Calculated properties

Formula	Case	Functional	Remark	ΔE_seg from a substitutional site in bulk NiAl (negative = attractive) [eV]
Cl substituting for Ni at the Σ5 (210)[001] symmetric tilt grain boundary in CsCl-type NiAl	substituting for Ni 0.8 Å from the boundary plane, one solute atom per 0.73 nm²	r²SCAN	not checked against measurements	-1.43